Simulation summary

Task: estimate the HSE06 with spin–orbit coupling result for the GaN/In$_x$Ga$_{1-x}$N (x = 0.25) heterojunction, strained to Mg$_{0.1875}$Zn$_{0.8125}$O (0001).
Answer: conduction band offset of In$_{0.25}$Ga$_{0.75}$N with respect to GaN -0.565 eV, theoretical band gap E$_g$ of GaN 3.029 eV and theoretical band gap E$_g$ of In$_{0.25}$Ga$_{0.75}$N 2.290 eV

Q: What does HSE06 with spin–orbit coupling give for the InSb/Hg$_{0.125}$Cd$_{0.25}$Mg$_{0.625}$Te heterojunction, strained to InSb (110) (remark: this method failed a lab check: barrier for electrons)?
A: The conduction band offset of Hg$_{0.125}$Cd$_{0.25}$Mg$_{0.625}$Te with respect to InSb is 0.810 eV.

Task: estimate the HSE06 with spin–orbit coupling result for the In$_x$Ga$_{1-x}$As (x = 0.9375)/In$_{0.25}$Al$_{0.75}$As$_{0.1875}$Sb$_{0.8125}$ heterojunction, strained to GaSb (001).
Answer: conduction band offset of In$_{0.25}$Al$_{0.75}$As$_{0.1875}$Sb$_{0.8125}$ with respect to In$_{0.9375}$Ga$_{0.0625}$As 1.405 eV, valence band offset of In$_{0.9375}$Ga$_{0.0625}$As with respect to In$_{0.25}$Al$_{0.75}$As$_{0.1875}$Sb$_{0.8125}$ -0.230 eV, theoretical band gap E$_g$ of In$_{0.9375}$Ga$_{0.0625}$As 0.241 eV and theoretical band gap E$_g$ of In$_{0.25}$Al$_{0.75}$As$_{0.1875}$Sb$_{0.8125}$ 1.416 eV

Q: What does HSE06 with spin–orbit coupling give for the AlAs$_{1-x}$P$_x$ (x = 0.0625)/Al$_x$Ga$_{1-x}$As (x = 0.75) heterojunction, strained to GaAs (001)?
A: The conduction band offset of Al$_{0.75}$Ga$_{0.25}$As with respect to AlAs$_{0.9375}$P$_{0.0625}$ is 0.157 eV, the valence band offset of AlAs$_{0.9375}$P$_{0.0625}$ with respect to Al$_{0.75}$Ga$_{0.25}$As is -0.183 eV, the theoretical band gap E$_g$ of AlAs$_{0.9375}$P$_{0.0625}$ is 1.987 eV and the theoretical band gap E$_g$ of Al$_{0.75}$Ga$_{0.25}$As is 1.961 eV.

Task: estimate the HSE06 with spin–orbit coupling result for the InP/In$_{0.5}$Al$_{0.1875}$Ga$_{0.3125}$As heterojunction, strained to InP (110).
Answer: conduction band offset of In$_{0.5}$Al$_{0.1875}$Ga$_{0.3125}$As with respect to InP -0.106 eV, valence band offset of InP with respect to In$_{0.5}$Al$_{0.1875}$Ga$_{0.3125}$As -0.357 eV, theoretical band gap E$_g$ of InP 1.384 eV and theoretical band gap E$_g$ of In$_{0.5}$Al$_{0.1875}$Ga$_{0.3125}$As 0.921 eV

Q: What does HSE06 with spin–orbit coupling give for the GaP/Al$_x$Ga$_{1-x}$P (x = 0.125) heterojunction, strained to GaP (001)?
A: The conduction band offset of Al$_{0.125}$Ga$_{0.875}$P with respect to GaP is -0.061 eV, the valence band offset of GaP with respect to Al$_{0.125}$Ga$_{0.875}$P is 0.073 eV, the theoretical band gap E$_g$ of GaP is 2.218 eV and the theoretical band gap E$_g$ of Al$_{0.125}$Ga$_{0.875}$P is 2.230 eV.

Task: estimate the HSE06 with spin–orbit coupling result for the Si/Si$_{1-x}$Ge$_x$ (x = 0.4375) heterojunction, strained to Si (001).
Answer: conduction band offset of Si$_{0.5625}$Ge$_{0.4375}$ with respect to Si 0.149 eV, valence band offset of Si with respect to Si$_{0.5625}$Ge$_{0.4375}$ -0.456 eV, theoretical band gap E$_g$ of Si 1.123 eV and theoretical band gap E$_g$ of Si$_{0.5625}$Ge$_{0.4375}$ 0.816 eV

Task: estimate the HSE06 with spin–orbit coupling result for the Hg$_x$Zn$_{1-x}$Te (x = 0.5)/InSb heterojunction, strained to MgTe (110) (remark: this method failed a lab check: barrier for electrons).
Answer: conduction band offset of InSb with respect to Hg$_{0.5}$Zn$_{0.5}$Te 0.051 eV

Q: What does HSE06 with spin–orbit coupling give for the In$_x$Ga$_{1-x}$P (x = 0.5625)/AlAs heterojunction, strained to GaAs (001)?
A: The conduction band offset of AlAs with respect to In$_{0.5625}$Ga$_{0.4375}$P is 0.018 eV, the valence band offset of In$_{0.5625}$Ga$_{0.4375}$P with respect to AlAs is 0.119 eV, the theoretical band gap E$_g$ of In$_{0.5625}$Ga$_{0.4375}$P is 1.835 eV and the theoretical band gap E$_g$ of AlAs is 1.971 eV.

Task: estimate the HSE06 with spin–orbit coupling result for the Si$_{1-x}$Ge$_x$ (x = 0.53125)/Si$_{1-x}$Ge$_x$ (x = 0.25) heterojunction, strained to Si$_{0.75}$Ge$_{0.25}$ (001).
Answer: conduction band offset of Si$_{0.75}$Ge$_{0.25}$ with respect to Si$_{0.46875}$Ge$_{0.53125}$ -0.144 eV, valence band offset of Si$_{0.46875}$Ge$_{0.53125}$ with respect to Si$_{0.75}$Ge$_{0.25}$ 0.285 eV, theoretical band gap E$_g$ of Si$_{0.46875}$Ge$_{0.53125}$ 0.879 eV and theoretical band gap E$_g$ of Si$_{0.75}$Ge$_{0.25}$ 1.020 eV

Task: estimate the HSE06 with spin–orbit coupling result for Al0.125Ga0.875P/AlP on AlP(001).
Answer: conduction band offset of AlP with respect to Al$_{0.125}$Ga$_{0.875}$P -0.485 eV, valence band offset of Al$_{0.125}$Ga$_{0.875}$P with respect to AlP 0.554 eV, theoretical band gap E$_g$ of Al$_{0.125}$Ga$_{0.875}$P 2.181 eV and theoretical band gap E$_g$ of AlP 2.250 eV

Task: estimate the a dielectric-dependent hybrid with spin–orbit coupling result for the LaScO$_3$/BiLu$_x$Y$_{1-x}$O$_3$ (x = 0.75) heterojunction, strained to LaScO$_3$ (001) (remark: this method failed a lab check: barrier for electrons).
Answer: conduction band offset of BiLu$_{0.75}$Y$_{0.25}$O$_3$ with respect to LaScO$_3$ -1.536 eV

Q: What does HSE06 with spin–orbit coupling give for the Si/Si$_{1-x}$Ge$_x$ (x = 0.28125) heterojunction, strained to Si$_{0.75}$Ge$_{0.25}$ (001)?
A: The conduction band offset of Si$_{0.71875}$Ge$_{0.28125}$ with respect to Si is 0.229 eV, the valence band offset of Si with respect to Si$_{0.71875}$Ge$_{0.28125}$ is -0.175 eV, the theoretical band gap E$_g$ of Si is 0.961 eV and the theoretical band gap E$_g$ of Si$_{0.71875}$Ge$_{0.28125}$ is 1.016 eV.

Task: estimate the HSE06 with spin–orbit coupling result for In0.4375Al0.5625As0.625P0.375/In0.8125Ga0.1875P on In0.8125Ga0.1875P(001).
Answer: conduction band offset of In$_{0.8125}$Ga$_{0.1875}$P with respect to In$_{0.4375}$Al$_{0.5625}$As$_{0.625}$P$_{0.375}$ -0.421 eV, valence band offset of In$_{0.4375}$Al$_{0.5625}$As$_{0.625}$P$_{0.375}$ with respect to In$_{0.8125}$Ga$_{0.1875}$P 0.018 eV, theoretical band gap E$_g$ of In$_{0.4375}$Al$_{0.5625}$As$_{0.625}$P$_{0.375}$ 1.931 eV and theoretical band gap E$_g$ of In$_{0.8125}$Ga$_{0.1875}$P 1.527 eV

Task: estimate the HSE06 with spin–orbit coupling result for Si0.9375Ge0.0625/Si0.78125Ge0.21875 on Si(001).
Answer: conduction band offset of Si$_{0.78125}$Ge$_{0.21875}$ with respect to Si$_{0.9375}$Ge$_{0.0625}$ 0.048 eV, valence band offset of Si$_{0.9375}$Ge$_{0.0625}$ with respect to Si$_{0.78125}$Ge$_{0.21875}$ -0.165 eV, theoretical band gap E$_g$ of Si$_{0.9375}$Ge$_{0.0625}$ 1.073 eV and theoretical band gap E$_g$ of Si$_{0.78125}$Ge$_{0.21875}$ 0.956 eV

Q: What does HSE06 with spin–orbit coupling give for the GaP$_{1-x}$Sb$_x$ (x = 0.0625)/AlAs$_{1-x}$P$_x$ (x = 0.9375) heterojunction, strained to GaP (001)?
A: The conduction band offset of AlAs$_{0.0625}$P$_{0.9375}$ with respect to GaP$_{0.9375}$Sb$_{0.0625}$ is -0.561 eV, the valence band offset of GaP$_{0.9375}$Sb$_{0.0625}$ with respect to AlAs$_{0.0625}$P$_{0.9375}$ is 0.804 eV, the theoretical band gap E$_g$ of GaP$_{0.9375}$Sb$_{0.0625}$ is 1.892 eV and the theoretical band gap E$_g$ of AlAs$_{0.0625}$P$_{0.9375}$ is 2.135 eV.

Q: What does a dielectric-dependent hybrid with spin–orbit coupling give for the β-Al$_x$In$_{1-x}$GaO$_3$ (x = 0.75)/β-(Al$_x$Ga$_{1-x}$)$_2$O$_3$ (x = 0.125) heterojunction, strained to β-Ga$_2$O$_3$ (001)?
A: The conduction band offset of β-Al$_{0.25}$Ga$_{1.75}$O$_3$ with respect to β-Al$_{0.75}$In$_{0.25}$GaO$_3$ is -0.255 eV, the theoretical band gap E$_g$ of β-Al$_{0.75}$In$_{0.25}$GaO$_3$ is 5.496 eV and the theoretical band gap E$_g$ of β-Al$_{0.25}$Ga$_{1.75}$O$_3$ is 5.231 eV.

Task: estimate the HSE06 with spin–orbit coupling result for the Hg$_{0.1875}$Cd$_{0.8125}$Se$_{0.125}$Te$_{0.875}$/MgTe heterojunction, strained to CdTe (001).
Answer: conduction band offset of MgTe with respect to Hg$_{0.1875}$Cd$_{0.8125}$Se$_{0.125}$Te$_{0.875}$ 1.410 eV, valence band offset of Hg$_{0.1875}$Cd$_{0.8125}$Se$_{0.125}$Te$_{0.875}$ with respect to MgTe 0.716 eV, theoretical band gap E$_g$ of Hg$_{0.1875}$Cd$_{0.8125}$Se$_{0.125}$Te$_{0.875}$ 0.808 eV and theoretical band gap E$_g$ of MgTe 2.935 eV

Task: estimate the HSE06 with spin–orbit coupling result for the GaAs$_{1-x}$Sb$_x$ (x = 0.375)/In$_x$Ga$_{1-x}$As (x = 0.3125) heterojunction, strained to GaAs$_{0.625}$Sb$_{0.375}$ (001).
Answer: conduction band offset of In$_{0.3125}$Ga$_{0.6875}$As with respect to GaAs$_{0.625}$Sb$_{0.375}$ -0.359 eV, valence band offset of GaAs$_{0.625}$Sb$_{0.375}$ with respect to In$_{0.3125}$Ga$_{0.6875}$As 0.311 eV, theoretical band gap E$_g$ of GaAs$_{0.625}$Sb$_{0.375}$ 0.766 eV and theoretical band gap E$_g$ of In$_{0.3125}$Ga$_{0.6875}$As 0.719 eV

Task: estimate the HSE06 with spin–orbit coupling result for the In$_{0.3125}$Al$_{0.6875}$As$_{0.75}$Sb$_{0.25}$/In$_x$Ga$_{1-x}$As (x = 0.75) heterojunction, strained to InP (001).
Answer: conduction band offset of In$_{0.75}$Ga$_{0.25}$As with respect to In$_{0.3125}$Al$_{0.6875}$As$_{0.75}$Sb$_{0.25}$ -0.947 eV, valence band offset of In$_{0.3125}$Al$_{0.6875}$As$_{0.75}$Sb$_{0.25}$ with respect to In$_{0.75}$Ga$_{0.25}$As -0.063 eV, theoretical band gap E$_g$ of In$_{0.3125}$Al$_{0.6875}$As$_{0.75}$Sb$_{0.25}$ 1.458 eV and theoretical band gap E$_g$ of In$_{0.75}$Ga$_{0.25}$As 0.448 eV

Q: What does HSE06 with spin–orbit coupling give for InP/In0.3125Al0.6875As0.875P0.125 on InP(001)?
A: The conduction band offset of In$_{0.3125}$Al$_{0.6875}$As$_{0.875}$P$_{0.125}$ with respect to InP is 0.519 eV, the valence band offset of InP with respect to In$_{0.3125}$Al$_{0.6875}$As$_{0.875}$P$_{0.125}$ is -0.140 eV, the theoretical band gap E$_g$ of InP is 1.384 eV and the theoretical band gap E$_g$ of In$_{0.3125}$Al$_{0.6875}$As$_{0.875}$P$_{0.125}$ is 1.763 eV.

Q: What does HSE06 with spin–orbit coupling give for the GaAs$_{1-x}$Sb$_x$ (x = 0.5)/CdS heterojunction, strained to InP (110) (remark: this method failed a lab check: barrier for electrons)?
A: The conduction band offset of CdS with respect to GaAs$_{0.5}$Sb$_{0.5}$ is -0.438 eV.

Task: estimate the HSE06 with spin–orbit coupling result for In0.5Al0.5As/In0.9375Al0.0625As0.125P0.875 on InP(001).
Answer: conduction band offset of In$_{0.9375}$Al$_{0.0625}$As$_{0.125}$P$_{0.875}$ with respect to In$_{0.5}$Al$_{0.5}$As -0.201 eV, valence band offset of In$_{0.5}$Al$_{0.5}$As with respect to In$_{0.9375}$Al$_{0.0625}$As$_{0.125}$P$_{0.875}$ 0.134 eV, theoretical band gap E$_g$ of In$_{0.5}$Al$_{0.5}$As 1.429 eV and theoretical band gap E$_g$ of In$_{0.9375}$Al$_{0.0625}$As$_{0.125}$P$_{0.875}$ 1.362 eV

Q: What does HSE06 with spin–orbit coupling give for the GaAs$_{1-x}$Sb$_x$ (x = 0.875)/In$_x$Al$_{1-x}$As (x = 0.9375) heterojunction, strained to In$_{0.875}$Ga$_{0.125}$As (001)?
A: The conduction band offset of In$_{0.9375}$Al$_{0.0625}$As with respect to GaAs$_{0.125}$Sb$_{0.875}$ is -0.707 eV, the valence band offset of GaAs$_{0.125}$Sb$_{0.875}$ with respect to In$_{0.9375}$Al$_{0.0625}$As is 0.559 eV, the theoretical band gap E$_g$ of GaAs$_{0.125}$Sb$_{0.875}$ is 0.587 eV and the theoretical band gap E$_g$ of In$_{0.9375}$Al$_{0.0625}$As is 0.440 eV.

Q: What does a dielectric-dependent hybrid with spin–orbit coupling give for the PbTiO$_3$/K$_x$Na$_{1-x}$NbO$_3$ (x = 0.5) heterojunction, strained to Ba$_{0.5}$Sr$_{0.5}$TiO$_3$ (001) (remark: this method failed a lab check: barrier for electrons)?
A: The conduction band offset of K$_{0.5}$Na$_{0.5}$NbO$_3$ with respect to PbTiO$_3$ is -0.457 eV.

Task: estimate the HSE06 with spin–orbit coupling result for the Al$_x$Ga$_{1-x}$As (x = 0.5625)/Al$_x$Ga$_{1-x}$As (x = 0.8125) heterojunction, strained to GaAs (110).
Answer: conduction band offset of Al$_{0.8125}$Ga$_{0.1875}$As with respect to Al$_{0.5625}$Ga$_{0.4375}$As -0.130 eV, valence band offset of Al$_{0.5625}$Ga$_{0.4375}$As with respect to Al$_{0.8125}$Ga$_{0.1875}$As 0.148 eV, theoretical band gap E$_g$ of Al$_{0.5625}$Ga$_{0.4375}$As 1.943 eV and theoretical band gap E$_g$ of Al$_{0.8125}$Ga$_{0.1875}$As 1.961 eV

Task: estimate the HSE06 with spin–orbit coupling result for the In$_x$Ga$_{1-x}$P (x = 0.5625)/In$_x$Al$_{1-x}$P (x = 0.5) heterojunction, strained to Al$_{0.9375}$Ga$_{0.0625}$As (001).
Answer: conduction band offset of In$_{0.5}$Al$_{0.5}$P with respect to In$_{0.5625}$Ga$_{0.4375}$P 0.052 eV, valence band offset of In$_{0.5625}$Ga$_{0.4375}$P with respect to In$_{0.5}$Al$_{0.5}$P 0.314 eV, theoretical band gap E$_g$ of In$_{0.5625}$Ga$_{0.4375}$P 1.828 eV and theoretical band gap E$_g$ of In$_{0.5}$Al$_{0.5}$P 2.194 eV

Q: What does a dielectric-dependent hybrid with spin–orbit coupling give for NaTaO3/K0.5Na0.5Ta0.5Sb0.5O3 on SrTiO3(001) (remark: this method failed a lab check: barrier for electrons)?
A: The conduction band offset of K$_{0.5}$Na$_{0.5}$Ta$_{0.5}$Sb$_{0.5}$O$_3$ with respect to NaTaO$_3$ is 0.743 eV.

Q: What does HSE06 with spin–orbit coupling give for AlP0.3125Sb0.6875/InP on InP(001)?
A: The conduction band offset of InP with respect to AlP$_{0.3125}$Sb$_{0.6875}$ is -0.562 eV, the valence band offset of AlP$_{0.3125}$Sb$_{0.6875}$ with respect to InP is 0.597 eV, the theoretical band gap E$_g$ of AlP$_{0.3125}$Sb$_{0.6875}$ is 1.349 eV and the theoretical band gap E$_g$ of InP is 1.384 eV.

Q: What does HSE06 with spin–orbit coupling give for AlN/Al0.375Ga0.625N on AlN(0001)?
A: The conduction band offset of Al$_{0.375}$Ga$_{0.625}$N with respect to AlN is -0.971 eV, the theoretical band gap E$_g$ of AlN is 5.636 eV and the theoretical band gap E$_g$ of Al$_{0.375}$Ga$_{0.625}$N is 4.133 eV.

Q: What does HSE06 with spin–orbit coupling give for the InAs/Al$_{0.1875}$Ga$_{0.8125}$P$_{0.0625}$Sb$_{0.9375}$ heterojunction, strained to InAs (110)?
A: The conduction band offset of Al$_{0.1875}$Ga$_{0.8125}$P$_{0.0625}$Sb$_{0.9375}$ with respect to InAs is 1.007 eV, the valence band offset of InAs with respect to Al$_{0.1875}$Ga$_{0.8125}$P$_{0.0625}$Sb$_{0.9375}$ is -0.508 eV, the theoretical band gap E$_g$ of InAs is 0.300 eV and the theoretical band gap E$_g$ of Al$_{0.1875}$Ga$_{0.8125}$P$_{0.0625}$Sb$_{0.9375}$ is 0.799 eV.

Q: What does HSE06 with spin–orbit coupling give for the In$_{0.0625}$Al$_{0.8125}$Ga$_{0.125}$As$_{0.3125}$Sb$_{0.6875}$/In$_{0.4375}$Al$_{0.1875}$Ga$_{0.375}$As$_{0.9375}$Sb$_{0.0625}$ heterojunction, strained to InP (001)?
A: The conduction band offset of In$_{0.4375}$Al$_{0.1875}$Ga$_{0.375}$As$_{0.9375}$Sb$_{0.0625}$ with respect to In$_{0.0625}$Al$_{0.8125}$Ga$_{0.125}$As$_{0.3125}$Sb$_{0.6875}$ is -0.781 eV, the valence band offset of In$_{0.0625}$Al$_{0.8125}$Ga$_{0.125}$As$_{0.3125}$Sb$_{0.6875}$ with respect to In$_{0.4375}$Al$_{0.1875}$Ga$_{0.375}$As$_{0.9375}$Sb$_{0.0625}$ is 0.321 eV, the theoretical band gap E$_g$ of In$_{0.0625}$Al$_{0.8125}$Ga$_{0.125}$As$_{0.3125}$Sb$_{0.6875}$ is 1.280 eV and the theoretical band gap E$_g$ of In$_{0.4375}$Al$_{0.1875}$Ga$_{0.375}$As$_{0.9375}$Sb$_{0.0625}$ is 0.820 eV.